When a single Bi adatom at a close-packed step of Al(100) is calculated with transition-state theory on r²SCAN+rVV10 (remark: this method missed its lab check on barriers; the prefactor is assumed, and may be tenfold off), the rate constant k(25 °C) per path for descent of the step by the exchange mechanism is 1.2e-06 s⁻¹, the rate constant k(100 °C) per path for descent of the step by the exchange mechanism is 0.0050 s⁻¹, the rate constant k(250 °C) per path for descent of the step by the exchange mechanism is 69 s⁻¹ and the rate constant k(400 °C) per path for descent of the step by the exchange mechanism is 14000 s⁻¹.